* BaGd2Si3O10 (space group P21/m, #11): r2SCAN number of 3p electrons per silicon atom in filled states 0.9, centre of gravity of the occupied Si 3p states with respect to the top of the valence band -3.96 eV, number of 2p electrons per oxygen atom in filled states 5.1, centre of gravity of the occupied O 2p states with respect to the top of the valence band -2.27 eV
* Mg2Rh4AlGe (space group P4/mmm): r2SCAN number of 4d electrons per rhodium atom in filled states 8.6, occupied Rh 4d band center relative to the Fermi level -2.70 eV, number of 3p electrons per aluminum atom in filled states 2.3, occupied Al 3p band center relative to the Fermi level -3.72 eV, number of 4s electrons per germanium atom in filled states 1.4, occupied Ge 4s band center relative to the Fermi level -9.85 eV